Simulation summary

compound  symmetry  functional  result
NaTlIBr  R3m, rhombohedral  r2SCAN+rVV10  nearest neighbours (Na–Br) 2.98 Å; nearest neighbours (Na–I) 3.20 Å; nearest neighbours (Tl–Br) 3.38 Å
C26H31NO3  P1, triclinic  r2SCAN+rVV10  mean electron effective mass 4.90 m_e
AgAlO2  Pna21, orthorhombic  r2SCAN meta-GGA  mean Bader basin volume (Ag) 18.5 Å³; mean Bader basin volume (Al) 3.5 Å³; mean Bader basin volume (O) 14.5 Å³
La3Pd4Zn4  Immm, orthorhombic  r2SCAN meta-GGA  unscreened plasma energy of free electrons 3.69 eV; least unscreened plasma energy over polarisations 2.94 eV; lowest plasmon 11.90 eV; plasmonic quality −ε1/ε2 at 633 nm 0.49; sunlight absorbed by an opaque piece 38 %; daylight through a 10 nm film 33 %
MnInCr4S8  F-43m, cubic  r2SCAN meta-GGA  colour CIELAB (L*) 60; colour CIELAB (a*) -1; colour CIELAB (b*) -5; colour CIELAB (C*) 5
AcHI2  R3m, rhombohedral  r2SCAN+rVV10 shifted to the HSE06 gap  refractive index at long wavelengths 2.14; electronic permittivity 4.60; refractive index at 589 nm 2.22; birefringence at long wavelengths 0.006; birefringence at 589 nm 0.009; Abbe number 21
MgGa4Al4  I4/mmm, tetragonal  r2SCAN meta-GGA  bulk modulus 68 GPa
SmB6O8[B(OH)3](OH)5  P-1  r2SCAN+rVV10  mean Bader charge (Sm) 2.33 e; mean Bader charge (H) 0.65 e; mean Bader charge (B) 2.44 e; mean Bader charge (O) -1.54 e
CaCuBi  P63/mmc, hexagonal  r2SCAN+rVV10  mean Bader charge (Ca) 1.42 e; mean Bader charge (Cu) -0.28 e; mean Bader charge (Bi) -1.13 e
TaWB  Cmcm, orthorhombic  r2SCAN meta-GGA  states at the Fermi level 0.29 per eV per atom
Cs2MoBr5Cl  Fmm2, orthorhombic  r2SCAN+U+rVV10  electrons per atom (filled shells, Cl 3p) 5.5; band centre from the valence band top (filled shells, Cl 3p) -2.23 eV
Rb2Pb(SeO3)2  R-3m  r2SCAN meta-GGA  electrons per atom (filled shells, Rb 4p) 6.0; band centre from the valence band top (filled shells, Rb 4p) -9.63 eV; electrons per atom (filled shells, Pb 6s) 1.9; band centre from the valence band top (filled shells, Pb 6s) -5.63 eV; electrons per atom (filled shells, Pb 6p) 0.9; band centre from the valence band top (filled shells, Pb 6p) -3.67 eV